Computed values

Calculations on Si-Si scission by HF2⁻(aq) (Si model cluster: SiH2(OH)-Si(SiH3)3) (with 3 extra explicit water molecules and 1 M etchant, via an associative route) with PBE0-D3(BJ)/SMD//B3LYP-D4 (remark: this method missed its lab check) yield a Gibbs energy of the reactant complex relative to the separated reactants (25 °C) of 16.5 kJ/mol, a Gibbs energy of the first transition state relative to the separated reactants (Si-F forms and 2 H transfers, 25 °C) of 50.7 kJ/mol, a Gibbs energy of the first intermediate relative to the separated reactants (adduct, 25 °C) of 33.4 kJ/mol, a Gibbs energy of the second transition state relative to the separated reactants (Si-Si breaks, 25 °C) of 36.1 kJ/mol, a Gibbs energy of the second intermediate relative to the separated reactants (with the bond broken and a new group on the center, 25 °C) of 18.2 kJ/mol and a Gibbs energy of the third transition state relative to the separated reactants (H transfer, 25 °C) of 31.2 kJ/mol.

With PBE0-D3(BJ)/SMD//B3LYP-D4, we obtain for the HF-induced splitting of the Si–N bond in a water-solvated silicon nitride cluster (Si(NHSiH3)2(NH2)-NHSiH3) (with 3 extra explicit water molecules and 1 M etchant, via an associative route) (remark: this method missed its lab check) a Gibbs energy of the reactant complex relative to the separated reactants (25 °C) of -5.4 kJ/mol, a Gibbs energy of the first transition state relative to the separated reactants (Si-F forms, 25 °C) of 24.1 kJ/mol, a Gibbs energy of the first intermediate relative to the separated reactants (adduct, 25 °C) of -36.6 kJ/mol, a Gibbs energy of the second transition state relative to the separated reactants (2 H transfers, 25 °C) of 24.3 kJ/mol, a Gibbs energy of the second intermediate relative to the separated reactants (adduct, 25 °C) of -6.4 kJ/mol and a Gibbs energy of the third transition state relative to the separated reactants (Si-N breaks, 25 °C) of 5.7 kJ/mol.

With ωB97M-V/C-PCM//B3LYP-D4, we obtain for the aqueous cleavage of the B-N bond of B(NH2)(OH)-NHB(NH2)2 (a cluster model of boron nitride) by HF with H3O⁺ (3 additional explicit water molecules, 1 M preassociated etchant, associative pathway) (remark: this method missed its lab check) a Gibbs energy of the reactant complex relative to the separated reactants (25 °C) of -21.9 kJ/mol, a Gibbs energy of the first transition state relative to the separated reactants (B-F forms, 25 °C) of -16.7 kJ/mol, a Gibbs energy of the first intermediate relative to the separated reactants (adduct, 25 °C) of -82.2 kJ/mol, a Gibbs energy of the second transition state relative to the separated reactants (3 H transfers, 25 °C) of -26.8 kJ/mol, a Gibbs energy of the second intermediate relative to the separated reactants (adduct, 25 °C) of -95.6 kJ/mol and a Gibbs energy of the product complex relative to the separated reactants (25 °C) of -108.5 kJ/mol.

Calculations on the aqueous cleavage of the Ti-O bond of Ti(OH)3-OTi(OH)3 (a cluster model of TiO2) by HBr (3 further explicit waters, etchant at 1 mol/L, its parts already together, a path on which the metal first binds the new group) with ωB97M-V/SMD//B3LYP-D4 (remark: this method missed its lab check; includes the metal's uptake of water; the metal may hold too few waters; forms with a further bridge, which can be much lower, were left out) yield a Gibbs energy of the reactant complex relative to the separated reactants (25 °C) of -21.1 kJ/mol, a Gibbs energy of the first transition state relative to the separated reactants (Ti-Br forms and H transfer, 25 °C) of 33.8 kJ/mol, a Gibbs energy of the intermediate relative to the separated reactants (with the bond whole and a new group other than water on the metal, 25 °C) of 7.5 kJ/mol, a Gibbs energy of the second transition state relative to the separated reactants (Ti-O breaks, 25 °C) of 27.5 kJ/mol and a Gibbs energy of the product complex relative to the separated reactants (25 °C) of 21.0 kJ/mol.

With ωB97M-V/SMD//B3LYP-D4, we obtain for the aqueous cleavage of the Si-O bond of Si(CH=CH2)(OH)2-OSiH3 (a cluster model of a low-k film or a silane's monolayer) by HF with H3O⁺ (3 further explicit waters, etchant at 1 mol/L, its parts already together, associative path) (remark: this method missed its lab check) a Gibbs energy of the reactant complex relative to the separated reactants (25 °C) of 20.8 kJ/mol, a Gibbs energy of the first transition state relative to the separated reactants (Si-F forms and H transfer, 25 °C) of 61.4 kJ/mol, a Gibbs energy of the first intermediate relative to the separated reactants (adduct, 25 °C) of 44.7 kJ/mol, a Gibbs energy of the second transition state relative to the separated reactants (H transfer, 25 °C) of 45.0 kJ/mol, a Gibbs energy of the second intermediate relative to the separated reactants (adduct, 25 °C) of 38.4 kJ/mol and a Gibbs energy of the product complex relative to the separated reactants (25 °C) of 9.9 kJ/mol.

Calculations on the aqueous cleavage of the Si-N bond of Si(NH2)F2-NH2 (a cluster model of silicon nitride) by H3PO4 (3 further explicit waters, etchant at 1 mol/L, associative path) with PBE0-D3(BJ)/SMD//B3LYP-D4 (remark: this method missed its lab check) yield a Gibbs energy of the reactant complex relative to the separated reactants (25 °C) of 10.4 kJ/mol, a Gibbs energy of the first transition state relative to the separated reactants (Si-O forms and H transfer, 25 °C) of 17.5 kJ/mol, a Gibbs energy of the first intermediate relative to the separated reactants (adduct, 25 °C) of 19.7 kJ/mol, a Gibbs energy of the second intermediate relative to the separated reactants (adduct, 25 °C) of -36.7 kJ/mol, a Gibbs energy of the third intermediate relative to the separated reactants (adduct, 25 °C) of -37.6 kJ/mol and a Gibbs energy of the third transition state relative to the separated reactants (H transfer, 25 °C) of -27.8 kJ/mol.

Calculations on the aqueous cleavage of the Ge-Si bond of GeH2(OH)-SiH3 (a cluster model of SiGe) by HF (3 further explicit waters, etchant at 1 mol/L, direct path with no adduct) with ωB97M-V/SMD//B3LYP-D4 (remark: this method missed its lab check) yield a Gibbs energy of the reactant complex relative to the separated reactants (25 °C) of 17.5 kJ/mol, a Gibbs energy of the transition state relative to the separated reactants (Ge-F forms, Ge-Si breaks and 4 H transfers, 25 °C) of 150.3 kJ/mol and a Gibbs energy of the product complex relative to the separated reactants (25 °C) of -18.1 kJ/mol.

Calculations on the aqueous cleavage of the Y-O bond of Y(OH)2(H2O)-OY(OH)2(H2O) (a cluster model of Y2O3) by water (3 further explicit waters, in pure water, hydrolysis) with ωB97M-V/C-PCM//B3LYP-D4 (remark: this method missed its lab check; includes the metal's uptake of water; the metal may hold too few waters; forms with a further bridge, which can be much lower, were left out) yield a Gibbs energy of the reactant complex relative to the separated reactants (25 °C) of -64.5 kJ/mol and a Gibbs energy of the product complex relative to the separated reactants (25 °C) of -20.3 kJ/mol.

With ωB97M-V/SMD//B3LYP-D4, we obtain for the aqueous cleavage of the Si-P bond of SiH2(OH)-PH2 (a cluster model of phosphorus-doped silicon) by HF (3 further explicit waters, etchant at 1 mol/L, associative path) (remark: this method missed its lab check) a Gibbs energy of the reactant complex relative to the separated reactants (25 °C) of 25.9 kJ/mol, a Gibbs energy of the first transition state relative to the separated reactants (Si-F forms and 2 H transfers, 25 °C) of 54.3 kJ/mol, a Gibbs energy of the intermediate relative to the separated reactants (adduct, 25 °C) of 53.8 kJ/mol and a Gibbs energy of the product complex relative to the separated reactants (25 °C) of -70.4 kJ/mol.

With ωB97M-V/SMD//B3LYP-D4, we obtain for HF2⁻-induced splitting of Ge(OH)3-OGeH3 (GeO2 model cluster) at its Ge–O bond under aqueous conditions (with 3 extra explicit water molecules and 1 M etchant, via an associative route) (remark: this method missed its lab check) a Gibbs energy of the reactant complex relative to the separated reactants (25 °C) of 11.7 kJ/mol, a Gibbs energy of the first transition state relative to the separated reactants (Ge-F forms, 25 °C) of 36.4 kJ/mol, a Gibbs energy of the first intermediate relative to the separated reactants (adduct, 25 °C) of 8.3 kJ/mol, a Gibbs energy of the second transition state relative to the separated reactants (H transfer, 25 °C) of 26.1 kJ/mol, a Gibbs energy of the second intermediate relative to the separated reactants (adduct, 25 °C) of 6.5 kJ/mol and a Gibbs energy of the third transition state relative to the separated reactants (Ge-O breaks, 25 °C) of 21.4 kJ/mol.

Calculations on the aqueous cleavage of the B-O bond of B(OH)2-OPO(OH)2 (a cluster model of borophosphosilicate glass) by water (extra explicit H2O: 3, medium: pure water, mechanism: associative) with LC-ωPBE-D3(BJ)/SMD//B3LYP-D4 (remark: this method missed its lab check) yield a Gibbs energy of the reactant complex relative to the separated reactants (25 °C) of -12.7 kJ/mol, a Gibbs energy of the first transition state relative to the separated reactants (B-O forms, 25 °C) of 13.1 kJ/mol, a Gibbs energy of the first intermediate relative to the separated reactants (adduct, 25 °C) of -2.5 kJ/mol, a Gibbs energy of the second intermediate relative to the separated reactants (adduct, 25 °C) of -3.9 kJ/mol, a Gibbs energy of the third transition state relative to the separated reactants (B-O breaks, 25 °C) of 6.7 kJ/mol and a Gibbs energy of the product complex relative to the separated reactants (25 °C) of -26.6 kJ/mol.

With ωB97M-V/C-PCM//B3LYP-D4, we obtain for Si–O bond cleavage in SiF3-OSiH3 (a cluster model of SiO2) by HCl in aqueous solution (3 additional explicit water molecules, 1 M preassociated etchant, associative pathway) (remark: this method missed its lab check) a Gibbs energy of the reactant complex relative to the separated reactants (25 °C) of 28.6 kJ/mol, a Gibbs energy of the first transition state relative to the separated reactants (Si-O forms, 25 °C) of 46.7 kJ/mol, a Gibbs energy of the first intermediate relative to the separated reactants (adduct, 25 °C) of 44.9 kJ/mol, a Gibbs energy of the second transition state relative to the separated reactants (H transfer, 25 °C) of 72.9 kJ/mol, a Gibbs energy of the second intermediate relative to the separated reactants (adduct, 25 °C) of 52.6 kJ/mol and a Gibbs energy of the third transition state relative to the separated reactants (Si-Cl forms and 2 H transfers, 25 °C) of 75.3 kJ/mol.

With ωB97M-V/C-PCM//B3LYP-D4, we obtain for NH3-assisted hydrolysis of the Zr–O bond in the ZrO2 cluster model Zr(OH)3-OZr(OH)3 in aqueous solution (explicit solvation by 3 extra waters, 1 molar etchant, hydrolytic mechanism) (remark: this method missed its lab check; includes the metal's uptake of water; the metal may hold too few waters; forms with a further bridge, which can be much lower, were left out) a Gibbs energy of the reactant complex relative to the separated reactants (25 °C) of -107.0 kJ/mol and a Gibbs energy of the product complex relative to the separated reactants (25 °C) of -29.8 kJ/mol.

Calculations on the aqueous-phase Si-H cleavage reaction between HF and the SiH2(SiH3)-H cluster representing silicon (3 more waters included explicitly, 1 mol dm⁻³ etchant, proceeds directly with no adduct) with LC-ωPBE-D3(BJ)/SMD//B3LYP-D4 (remark: this method missed its lab check) yield a Gibbs energy of the reactant complex relative to the separated reactants (25 °C) of 26.5 kJ/mol, a Gibbs energy of the transition state relative to the separated reactants (Si-F forms, Si-H breaks and 4 H transfers, 25 °C) of 90.6 kJ/mol and a Gibbs energy of the product complex relative to the separated reactants (25 °C) of -34.5 kJ/mol.

With PBE0-D3(BJ)/SMD//B3LYP-D4, we obtain for the HF-induced splitting of the Si–N bond in a water-solvated silicon nitride cluster (Si(NH2)F2-NHSiH3) (with 3 extra explicit water molecules and 1 M etchant, via an associative route) (remark: this method missed its lab check) a Gibbs energy of the reactant complex relative to the separated reactants (25 °C) of 20.0 kJ/mol, a Gibbs energy of the first transition state relative to the separated reactants (Si-F forms and 4 H transfers, 25 °C) of 39.8 kJ/mol, a Gibbs energy of the first intermediate relative to the separated reactants (adduct, 25 °C) of -40.0 kJ/mol, a Gibbs energy of the second transition state relative to the separated reactants (Si-O forms, 25 °C) of -10.1 kJ/mol, a Gibbs energy of the second intermediate relative to the separated reactants (adduct, 25 °C) of -22.4 kJ/mol and a Gibbs energy of the third transition state relative to the separated reactants (3 H transfers, 25 °C) of -12.8 kJ/mol.

Calculations on Ge-O bond breaking by HF(aq) plus H3O⁺(aq) in GeO2 modeled as a GeF3-OGe(OH)3 cluster (3 additional explicit water molecules, 1 M preassociated etchant, associative pathway) with ωB97M-V/SMD//B3LYP-D4 (remark: this method missed its lab check) yield a Gibbs energy of the reactant complex relative to the separated reactants (25 °C) of 31.9 kJ/mol, a Gibbs energy of the first intermediate relative to the separated reactants (adduct, 25 °C) of -4.6 kJ/mol, a Gibbs energy of the second transition state relative to the separated reactants (Ge-F forms and H transfer, 25 °C) of 16.7 kJ/mol, a Gibbs energy of the second intermediate relative to the separated reactants (adduct, 25 °C) of -40.4 kJ/mol, a Gibbs energy of the third intermediate relative to the separated reactants (adduct, 25 °C) of -38.5 kJ/mol and a Gibbs energy of the fourth transition state relative to the separated reactants (Ge-O breaks and H transfer, 25 °C) of 0.2 kJ/mol.

Calculations on Ga–As bond cleavage in GaCl2(H2O)-AsH2 (a cluster model of GaAs) by HF in aqueous solution (3 added explicit waters, c(etchant) = 1 mol/L, via initial addition of the new group to the metal) with PBE0-D3(BJ)/SMD//B3LYP-D4 (remark: this method missed its lab check; includes the metal's uptake of water; the metal may hold too few waters) yield a Gibbs energy of the reactant complex relative to the separated reactants (25 °C) of -0.8 kJ/mol, a Gibbs energy of the first transition state relative to the separated reactants (Ga-F forms and H transfer, 25 °C) of 29.5 kJ/mol, a Gibbs energy of the first intermediate relative to the separated reactants (with the bond whole and a new group other than water on the metal, 25 °C) of -4.1 kJ/mol, a Gibbs energy of the second transition state relative to the separated reactants (H transfer, 25 °C) of 37.5 kJ/mol, a Gibbs energy of the second intermediate relative to the separated reactants (with the bond whole and a new group other than water on the metal, 25 °C) of 15.9 kJ/mol and a Gibbs energy of the product complex relative to the separated reactants (25 °C) of -3.8 kJ/mol.

With PBE0-D3(BJ)/SMD//B3LYP-D4, we obtain for aqueous Ge–Ge bond scission in the Ge model cluster Ge(GeH3)2(OH)–GeH3 by HF (3 more waters included explicitly, 1 mol dm⁻³ etchant, proceeds directly with no adduct) (remark: this method missed its lab check) a Gibbs energy of the reactant complex relative to the separated reactants (25 °C) of 11.2 kJ/mol, a Gibbs energy of the first transition state relative to the separated reactants (Ge-F forms, Ge-Ge breaks and 2 H transfers, 25 °C) of 137.6 kJ/mol, a Gibbs energy of the intermediate relative to the separated reactants (with the bond broken and a new group on the center, 25 °C) of 130.9 kJ/mol and a Gibbs energy of the product complex relative to the separated reactants (25 °C) of 19.6 kJ/mol.

With LC-ωPBE-D3(BJ)/SMD//B3LYP-D4, we obtain for the aqueous cleavage of the In-O bond of [In(OH)3-OSi(OH)3]⁻ (a cluster model of a silicate of In) by HF (3 further explicit waters, etchant at 1 mol/L, a path on which the metal first binds the new group) (remark: this method missed its lab check; includes the metal's uptake of water; the metal may hold too few waters; forms with a further bridge, which can be much lower, were left out) a Gibbs energy of the reactant complex relative to the separated reactants (25 °C) of -25.8 kJ/mol, a Gibbs energy of the first transition state relative to the separated reactants (In-F forms, 25 °C) of 0.3 kJ/mol, a Gibbs energy of the first intermediate relative to the separated reactants (with the bond whole and a new group other than water on the metal, 25 °C) of -31.6 kJ/mol, a Gibbs energy of the second transition state relative to the separated reactants (2 H transfers, 25 °C) of 1.2 kJ/mol, a Gibbs energy of the second intermediate relative to the separated reactants (with the bond whole and a new group other than water on the metal, 25 °C) of -15.0 kJ/mol and a Gibbs energy of the third transition state relative to the separated reactants (In-O breaks, 25 °C) of -4.3 kJ/mol.

With PBE0-D3(BJ)/SMD//B3LYP-D4, we obtain for Ga–N bond cleavage in Ga(OH)2(H2O)-NHGa(OH)2(H2O) (a cluster model of GaN) by H2SO4 in aqueous solution (via initial addition of the incoming ligand to the metal, 1 M etchant as a preformed complex, 3 added explicit waters) (remark: this method missed its lab check; includes the metal's uptake of water; the metal may hold too few waters; forms with a further bridge, which can be much lower, were left out) a Gibbs energy of the reactant complex relative to the separated reactants (25 °C) of -46.8 kJ/mol, a Gibbs energy of the intermediate relative to the separated reactants (with the bond whole and a new group other than water on the metal, 25 °C) of -67.9 kJ/mol, a Gibbs energy of the second transition state relative to the separated reactants (Ga-N breaks, 25 °C) of -0.9 kJ/mol and a Gibbs energy of the product complex relative to the separated reactants (25 °C) of -66.5 kJ/mol.

Calculations on the aqueous cleavage of the Si-N bond of SiH3-NHSiH3 (a cluster model of hydrogen-rich nitride or polysilazane) by water (3 further explicit waters, in pure water, associative path) with LC-ωPBE-D3(BJ)/SMD//B3LYP-D4 (remark: this method missed its lab check) yield a Gibbs energy of the reactant complex relative to the separated reactants (25 °C) of 20.6 kJ/mol, a Gibbs energy of the first transition state relative to the separated reactants (Si-O forms and 4 H transfers, 25 °C) of 92.3 kJ/mol, a Gibbs energy of the first intermediate relative to the separated reactants (adduct, 25 °C) of 9.8 kJ/mol, a Gibbs energy of the second transition state relative to the separated reactants (Si-O forms, 25 °C) of 90.3 kJ/mol, a Gibbs energy of the second intermediate relative to the separated reactants (adduct, 25 °C) of 73.5 kJ/mol and a Gibbs energy of the product complex relative to the separated reactants (25 °C) of -4.1 kJ/mol.

Calculations on the Ge-N bond-breaking reaction in wet etching of an oxidized germanium nitride surface (modeled as the cluster Ge(OH)3-NHGe(OH)3) by aqueous HF2⁻ (with 3 extra explicit water molecules and 1 M etchant, via an associative route) with r2SCAN-D4/SMD//B3LYP-D4 (remark: this method missed its lab check) yield a Gibbs energy of the reactant complex relative to the separated reactants (25 °C) of -3.6 kJ/mol, a Gibbs energy of the first intermediate relative to the separated reactants (adduct, 25 °C) of -13.3 kJ/mol, a Gibbs energy of the second transition state relative to the separated reactants (H transfer, 25 °C) of -1.8 kJ/mol, a Gibbs energy of the second intermediate relative to the separated reactants (adduct, 25 °C) of -36.4 kJ/mol, a Gibbs energy of the third transition state relative to the separated reactants (Ge-N breaks, 25 °C) of -8.6 kJ/mol and a Gibbs energy of the product complex relative to the separated reactants (25 °C) of -32.7 kJ/mol.

With ωB97M-V/SMD//B3LYP-D4, we obtain for the aqueous oxidation of the Si-C bond of Si(OH)3-CH2SiH3 (a cluster model of SiC or SiCO) by H2O2 (stepwise oxidation mechanism, 3 additional explicit waters, etchant concentration 1 mol/L) (remark: this method missed its lab check) a Gibbs energy of the reactant complex relative to the separated reactants (25 °C) of 17.3 kJ/mol, a Gibbs energy of the intermediate relative to the separated reactants (adduct, 25 °C) of 100.6 kJ/mol, a Gibbs energy of the second transition state relative to the separated reactants (C-O forms, Si-C breaks, O-O breaks and H transfer, 25 °C) of 164.3 kJ/mol and a Gibbs energy of the product complex relative to the separated reactants (25 °C) of -295.5 kJ/mol.

With ωB97M-V/SMD//B3LYP-D4, we obtain for H3O⁺-assisted hydrolysis of the Zr–N bond of ZrF3-NHZr(OH)3 (a model cluster for the oxidized zirconium nitride surface) in water (explicit solvation by 3 extra waters, 1 molar etchant, hydrolytic mechanism) (remark: this method missed its lab check; includes the metal's uptake of water; the metal may hold too few waters; forms with a further bridge, which can be much lower, were left out) a Gibbs energy of the reactant complex relative to the separated reactants (25 °C) of -165.2 kJ/mol, a Gibbs energy of the transition state relative to the separated reactants (Zr-N breaks, 25 °C) of -113.2 kJ/mol and a Gibbs energy of the product complex relative to the separated reactants (25 °C) of -230.5 kJ/mol.

Calculations on the aqueous-phase breaking of the Ge-H bond of GeF3-H by the F⁻ ion (with 3 extra explicit water molecules and 1 M etchant, via an associative route) with PBE0-D3(BJ)/SMD//B3LYP-D4 (remark: this method missed its lab check) yield a Gibbs energy of the reactant complex relative to the separated reactants (25 °C) of 29.1 kJ/mol, a Gibbs energy of the intermediate relative to the separated reactants (adduct, 25 °C) of -17.0 kJ/mol, a Gibbs energy of the second transition state relative to the separated reactants (Ge-F forms, Ge-H breaks and 3 H transfers, 25 °C) of 69.5 kJ/mol and a Gibbs energy of the product complex relative to the separated reactants (25 °C) of -41.3 kJ/mol.

Calculations on the aqueous cleavage of the Si-Si bond of SiH2F-SiH3 (a cluster model of silicon) by OH⁻ (3 further explicit waters, etchant at 1 mol/L, associative path) with ωB97M-V/SMD//B3LYP-D4 (remark: this method missed its lab check) yield a Gibbs energy of the reactant complex relative to the separated reactants (25 °C) of 36.1 kJ/mol, a Gibbs energy of the first intermediate relative to the separated reactants (adduct, 25 °C) of -22.1 kJ/mol, a Gibbs energy of the second transition state relative to the separated reactants (Si-Si breaks, 25 °C) of -4.4 kJ/mol, a Gibbs energy of the second intermediate relative to the separated reactants (with the bond broken and a new group on the center, 25 °C) of -12.0 kJ/mol and a Gibbs energy of the product complex relative to the separated reactants (25 °C) of -123.4 kJ/mol.

Calculations on the aqueous oxidation of the Si-Si bond of Si(OH)3-SiH3 (a cluster model of silicon) by HO2⁻ (3 further explicit waters, etchant at 1 mol/L, multistep oxidation) with ωB97M-V/SMD//B3LYP-D4 (remark: this method missed its lab check) yield a Gibbs energy of the reactant complex relative to the separated reactants (25 °C) of -9.8 kJ/mol, a Gibbs energy of the first transition state relative to the separated reactants (Si-O forms, 25 °C) of 13.4 kJ/mol, a Gibbs energy of the intermediate relative to the separated reactants (adduct, 25 °C) of -0.4 kJ/mol, a Gibbs energy of the second transition state relative to the separated reactants (Si-O forms, Si-Si breaks, O-O breaks and H transfer, 25 °C) of 21.1 kJ/mol and a Gibbs energy of the product complex relative to the separated reactants (25 °C) of -561.1 kJ/mol.

Calculations on the aqueous oxidation of the Ge-Ge bond of Ge(GeH3)(OH)2-GeH3 (a cluster model of germanium) by peracetic acid (3 further explicit waters, etchant at 1 mol/L, multistep oxidation) with ωB97M-V/SMD//B3LYP-D4 (remark: this method missed its lab check) yield a Gibbs energy of the reactant complex relative to the separated reactants (25 °C) of 14.5 kJ/mol, a Gibbs energy of the first transition state relative to the separated reactants (Ge-O forms and 2 H transfers, 25 °C) of 74.9 kJ/mol, a Gibbs energy of the intermediate relative to the separated reactants (adduct, 25 °C) of 68.2 kJ/mol, a Gibbs energy of the second transition state relative to the separated reactants (Ge-O forms, Ge-Ge breaks and O-O breaks, 25 °C) of 116.1 kJ/mol and a Gibbs energy of the product complex relative to the separated reactants (25 °C) of -368.6 kJ/mol.

With ωB97M-V/SMD//B3LYP-D4, we obtain for the aqueous cleavage of the Si-N bond of SiCl(OH)2-NHSiH3 (a cluster model of nitride with leftover Cl) by water (3 further explicit waters, in pure water, associative path) (remark: this method missed its lab check) a Gibbs energy of the reactant complex relative to the separated reactants (25 °C) of 9.1 kJ/mol, a Gibbs energy of the first transition state relative to the separated reactants (Si-O forms, 25 °C) of 40.0 kJ/mol, a Gibbs energy of the first intermediate relative to the separated reactants (adduct, 25 °C) of 24.1 kJ/mol, a Gibbs energy of the second intermediate relative to the separated reactants (adduct, 25 °C) of 56.8 kJ/mol, a Gibbs energy of the third intermediate relative to the separated reactants (adduct, 25 °C) of -8.8 kJ/mol and a Gibbs energy of the fourth transition state relative to the separated reactants (Si-N breaks, 25 °C) of 7.7 kJ/mol.

Calculations on the aqueous cleavage of the Si-Si bond of Si(SiH3)(NH2)(OH)-SiH3 (a cluster model of silicon with nitrogen) by water (extra explicit H2O: 3, medium: pure water, mechanism: associative) with LC-ωPBE-D3(BJ)/SMD//B3LYP-D4 (remark: this method missed its lab check) yield a Gibbs energy of the reactant complex relative to the separated reactants (25 °C) of 16.0 kJ/mol, a Gibbs energy of the first transition state relative to the separated reactants (Si-O forms and 2 H transfers, 25 °C) of 66.7 kJ/mol, a Gibbs energy of the intermediate relative to the separated reactants (adduct, 25 °C) of 1.5 kJ/mol, a Gibbs energy of the second transition state relative to the separated reactants (Si-Si breaks and H transfer, 25 °C) of 63.2 kJ/mol and a Gibbs energy of the product complex relative to the separated reactants (25 °C) of -97.9 kJ/mol.

Calculations on the aqueous cleavage of the Si-O bond of Si(OSiH3)2(CH3)-OSiH3 (a cluster model of a low-k organosilicate) by water (helped by NH4⁺) (with 3 extra explicit water molecules and 1 M etchant, via an associative route) with ωB97M-V/C-PCM//B3LYP-D4 (remark: this method missed its lab check) yield a Gibbs energy of the reactant complex relative to the separated reactants (25 °C) of 40.6 kJ/mol, a Gibbs energy of the first transition state relative to the separated reactants (Si-O forms and 2 H transfers, 25 °C) of 130.9 kJ/mol, a Gibbs energy of the intermediate relative to the separated reactants (adduct, 25 °C) of 120.3 kJ/mol and a Gibbs energy of the product complex relative to the separated reactants (25 °C) of 44.8 kJ/mol.

Calculations on the aqueous cleavage of the Si-N bond of Si(CH3)2(NH2)-NHSiH3 (a cluster model of SiCN) by HF2⁻ (3 further explicit waters, etchant at 1 mol/L, associative path) with ωB97M-V/C-PCM//B3LYP-D4 (remark: this method missed its lab check) yield a Gibbs energy of the reactant complex relative to the separated reactants (25 °C) of 31.8 kJ/mol, a Gibbs energy of the first transition state relative to the separated reactants (Si-F forms, 25 °C) of 65.7 kJ/mol, a Gibbs energy of the first intermediate relative to the separated reactants (adduct, 25 °C) of 2.1 kJ/mol, a Gibbs energy of the second intermediate relative to the separated reactants (adduct, 25 °C) of 76.6 kJ/mol and a Gibbs energy of the product complex relative to the separated reactants (25 °C) of -4.0 kJ/mol.